Calculated properties

PBEsol on HSE06 bands+SOC predicts that CdAlAsSe (R3m) has a basal-plane μp at room temperature of 177.2 cm²/Vs, a hole mobility μh along [001] at room temperature of 61.85 cm²/Vs, a ⟨μh⟩ in the strained plane (300 K) of 177.2 cm²/Vs and a μh (300 K, perpendicular to the strained plane) of 61.85 cm²/Vs.

PBEsol on HSE06 bands+SOC predicts that In2AlN3 (P3m1) has a basal-plane μp at room temperature of 80.04 cm²/Vs, a hole mobility μh along [001] at room temperature of 16.21 cm²/Vs, a μh along the stress axis at room temperature of 16.21 cm²/Vs and a mean hole mobility transverse to the applied stress at room temperature of 80.04 cm²/Vs.